DFT results

NbVO5(1 0 0) surface (space group #129), 6.8 Å film
functional: DFT (PBEsol)
surface energy γ: 0.6 J/m2